Calculated properties

formula; space group; system; method; remark; result
AlN; P63mc; N recoil, wurtzite-type, 192-atom supercell at 0 K, one trajectory, recoil atom 4-fold coordinated by Al, launched with 22.6 eV along [0.45 -1 0.55 0.56], 32° from head-on with a bonding partner, Al atom 1.6 Å along the launch line and 1.0 Å off it; r2SCAN molecular dynamics; -; "potential energy increase ΔU with respect to the ideal lattice after 26.71 fs 16.61 eV; potential energy increase ΔU with respect to the ideal lattice after 38.42 fs 15.94 eV; potential energy increase ΔU with respect to the ideal lattice after 58.34 fs 18.79 eV; potential energy increase ΔU with respect to the ideal lattice after 87.94 fs 16.68 eV; potential energy increase ΔU with respect to the ideal lattice after 132.23 fs 15.68 eV; potential energy increase ΔU with respect to the ideal lattice after 195.26 fs 14.84 eV"
bare W(110); -; "reaction [C4H4S]* + Mo(CO)6 → [C4H4S]Mo(CO)5* + CO at a full inhibitor layer of thiophene (bound by thiophene → C4H4S*; 2.7 per nm²), 1.48 nm² cell, gas at 10 Pa"; transition-state theory on optB88-vdW//r2SCAN+rVV10; "not checked against measurements; from a constrained structure, not a true saddle; other bonds change too; the top may be a constrained point on the way into the layer; with estimated vibrations"; "common logarithm of the net per-site reaction rate in s⁻¹ at 150 °C, competition from other reactions ignored -3.4; common logarithm of the net per-site reaction rate in s⁻¹ at 250 °C, competition from other reactions ignored -3.2; common logarithm of the net per-site reaction rate in s⁻¹ at 350 °C, competition from other reactions ignored -3.0"
GaN (P63mc) with O on 6.25% of the N sites (2.7×10²¹ cm⁻³); -; periodic array of neutral dopants, at the undoped r2SCAN lattice, no spin-orbit coupling; LAK on r2SCAN geometries; the same calculation in HSE06 missed its lab check; "calculated electron-induced band gap change in the pristine host (jellium model, equal carrier density) -0.051 eV; optical bandgap increase of the undoped host with as many excess electrons in a homogeneous neutralizing background 2.135 eV; optical mass of the pristine host at the same free-electron density with compensating jellium 0.625 m_e; Drude plasma frequency of the pristine host with the same electron concentration and a uniform compensating background 2.46 eV"
Ru; P63/mmc; γ-line for a rigid shift of 1/3[-12-10] on the (10-10) plane; LDA on r2SCAN geometries; not checked against measurements; unstable SFE with out-of-plane relaxation only 1304 mJ/m²
elementary step CH3CH* + * → CH2CH* + H* on CoSi2(111) with Si termination; -; -; r2SCAN+rVV10//rev-vdW-DF2; the same calculation in rev-vdW-DF2 missed its lab check; transition-state energy relative to the adsorbed reactant 1.01 eV
HfCl4 on bare C-type (bixbyite) In2O3(111); -; coverage 0.56 per nm², reacted: split into HfCl3 (on In and O) and Cl (on In), 1 Hf-Cl bond opened; HSE06-D3//r2SCAN+rVV10; "not checked against measurements; other products may be lower"; reactive adsorption energy relative to the gas-phase molecule (negative = exothermic) -3.79 eV
ligand exchange between [TaOF3(OH)(H2O)]⁻ and HF yielding [TaF4(OH)2]⁻ and H2O in aqueous solution; -; -; ωB97M-V/SMD//B3LYP-D4 with 12 explicit outer waters; not checked against measurements, and ωB97M-V/SMD's mean absolute error on binding constants is 1.8 log units; "logarithmic equilibrium constant log K at 25 °C 4.2; standard Gibbs free energy of reaction at 25 °C -23.9 kJ mol⁻¹"
MoF3 adsorbed on tetragonal MoSi2(110) with mixed Mo/Si termination; -; -; optB88-vdW//rev-vdW-DF2; the same calculation in rev-vdW-DF2 missed its lab check on binding energies; "harmonic free energy of adsorption at 10 Pa and 200 °C -2.61 eV; harmonic free energy of adsorption at 10 Pa and 300 °C -2.33 eV; harmonic free energy of adsorption at 10 Pa and 400 °C -2.06 eV"
amorphous Al2O3 with 7.2 OH per nm²; -; "reaction [C8H17S]* + Mo(CO)6 → [C8H17S]Mo(CO)5* + CO at a full inhibitor layer of 1-octanethiol (bound by OctSH + OH* → C8H17S* + H2O; 4.5 per nm²), 1.11 nm² cell"; r2SCAN+rVV10; "not checked against measurements; a higher saddle may lie on the way; an unconfirmed saddle; one patch of a glass that a learned potential made; the slab has a lower form"; "TS energy relative to separated reactants 1.99 eV; transition-state energy relative to the adsorbed state 2.44 eV"
gaseous CrCp; -; name: (cyclopentadienyl)chromium; ωB97M-V//ωB97X-D3(BJ); -; "IP_vert 6.41 eV; IP_ad 6.26 eV"
initially clean α-MoO3(010) after 1:2 replacement of oxygen by fluorine (1.5 O nm⁻² replaced); -; 1.29 nm² supercell; HSE06//r2SCAN+rVV10; the slab may be too thin; "VBM of the upper half of the slab vs. vacuum -9.75 eV; LUMO level of the upper half of the slab relative to vacuum -6.80 eV"
LaF3(0001); -; reaction La(CO)* + CO(g) → La(CO)2* at a top La atom (originally bonded to 9 F), 1.33 nm² supercell; r2SCAN+rVV10; "not checked against measurements; a state may be metastable"; reaction energy of the ligand's uptake 2.35 eV
amorphous InGaZnO4 (cooled at 270 K/ps); -; "In atom (bonded to 5 O and 1 H; to 5 O without the defect; 1.87 Å from the defect) at interstitial H (charge -1; as H on metal; nearest metals Zn at 1.7 Å, In at 1.9 Å, Zn at 2.6 Å, Ga at 2.8 Å and Ga at 3.0 Å)"; LAK on r2SCAN geometries; "such values missed their lab check, which had only other elements; a learned potential made the glass; usually not the lowest form at this charge"; nuclear quadrupole interaction constant C_Q(¹¹⁵In) 202 MHz
monoclinic ZrO2; P21/c; N interstitial, q = -2, S = 1/2, approximately C1 symmetry; r2SCAN on HSE06 geometries; this charge is never the stable one; "total spin population on the N atoms 0.73 electrons; total spin population on the O atoms 0.28 electrons; total spin population on the Zr atoms -0.02 electrons"
reaction In(SiCl3)Cl2(g) + e⁻ → InCl2(g) + SiCl3⁻(g); -; -; B2GP-PLYP-D3(BJ)//ωB97X-D3(BJ); not checked against measurements; Eth (thermochemical, 0 K) -0.30 eV
gas-phase reaction HfF4(SMe2) → HfF4 + Me2S; -; -; ωB97M(2)//PBE0-D3(BJ); not checked against measurements; BDE_298 76.1 kJ mol⁻¹